Simulation summary

1,3-dimethylimidazol-2-ylidene adsorbed on Si(100)-(2×1), with one OH and one H on each dimer, and every OH on the same side of the row, coverage 0.85 per nm², reacted: C5H9N2 (with H from the surface, unbound) by ωB97M-V//r2SCAN+rVV10 (remark: not checked against measurements; other products may be lower) → reactive adsorption energy from the gas (negative if exothermic) -1.10 eV
HBr on the bare GaN(10-10) surface, coverage 1.01 per nm², reacted: split into Br (on Ga) and H (on N), 1 Br-H bond opened by r2SCAN+rVV10 (remark: not checked against measurements; other products may be lower) → reactive adsorption energy from the gas (negative if exothermic) -3.30 eV
F2 on α-cristobalite SiO2(101) with 4.9 single silanols per nm², coverage 0.61 per nm², reacted: split into F (on Si) and OHF (with OH from the surface, unbound), 1 F-F bond opened by HSE06-D3//r2SCAN+rVV10 (remark: the same calculation in r2SCAN+rVV10 missed its lab check; other products may be lower) → reactive adsorption energy from the gas (negative if exothermic) -2.13 eV
trisilylamine adsorbed on fluorinated β-Ga2O3(010), with 2.9 terminal F and 8.7 bridging F per nm², coverage 0.73 per nm², reacted: split into Si3NH8F (with F from the surface, on Ga) and H (on Ga), 1 Si-H bond opened by RPBE-D3//r2SCAN+rVV10 (remark: not checked against measurements; the surface is metastable, as it has a lower form; other products may be lower) → reactive adsorption energy from the gas (negative if exothermic) -1.41 eV
AlMe3 adsorbed on GaAs(110), with one OH on each top Ga and one H on each top As, coverage 0.74 per nm², reacted: split into AlC2H7O (with OH from the surface, unbound) and CH3 (on Ga), 1 Al-C bond opened by r2SCAN+rVV10 (remark: not checked against measurements; counts from the monomer, though the vapour can be largely dimers; the surface is metastable, as it has a lower form; other products may be lower) → reactive adsorption energy from the gas (negative if exothermic) -2.12 eV
Si2Cl6 on W(110) with one threefold-hollow O per two surface W atoms in a (2×1) arrangement, coverage 0.88 per nm², reacted: split into Si2Cl4 (on O and W) and 2 × Cl (on W), 2 Si-Cl bonds opened by vdW-DF2 (remark: not checked against measurements; other products may be lower) → reactive adsorption energy from the gas (negative if exothermic) -1.19 eV
SiCl2 adsorbed on bare Mo(110), coverage 0.89 per nm², reacted: split into Si (on Mo) and 2 × Cl (on Mo), 2 Si-Cl bonds opened by r2SCAN+rVV10 (remark: this method missed its lab check; other products may be lower) → reactive adsorption energy from the gas (negative if exothermic) -5.90 eV
PH3 adsorbed on bare β-Si3N4(0001), coverage 0.67 per nm², reacted: split into PH2 (on Si) and H (on N), 1 P-H bond opened by RPBE-D3//r2SCAN+rVV10 (remark: not checked against measurements; the surface is metastable, as it has a lower form; other products may be lower) → reactive adsorption energy from the gas (negative if exothermic) -1.92 eV
HI on bare alpha-Al2O3(0001), coverage 0.73 per nm², reacted: split into I (on Al) and H (on O), 1 I-H bond opened by HSE06-D3//r2SCAN+rVV10 (remark: not checked against measurements; other products may be lower) → reactive adsorption energy from the gas (negative if exothermic) -2.27 eV
F2 on the bare MgO(100) surface, coverage 0.71 per nm², reacted: split into 2 × F (on Mg), 1 F-F bond opened by ωB97M-V//r2SCAN+rVV10 (remark: not checked against measurements) → reactive adsorption energy from the gas (negative if exothermic) -4.24 eV
NF3 on Cl-terminated Si0.5Ge0.5(100)-(2×1), with one Cl per dimer atom, coverage 0.82 per nm², reacted: split into NF (on Ge and Si), F (on Si) and F (on Ge), 2 F-N bonds opened by rev-vdW-DF2//r2SCAN+rVV10 (remark: not checked against measurements; one random arrangement of the alloy; other products may be lower) → reactive adsorption energy from the gas (negative if exothermic) -4.65 eV
NF3 adsorbed on bare Ti(0001), coverage 0.84 per nm², reacted: split into N (on Ti) and 3 × F (on Ti), 3 F-N bonds opened by r2SCAN+rVV10 (remark: this method missed its lab check; the slab's magnetism is unchecked; the slab's magnetism is probably much exaggerated; other products may be lower) → reactive adsorption energy from the gas (negative if exothermic) -19.21 eV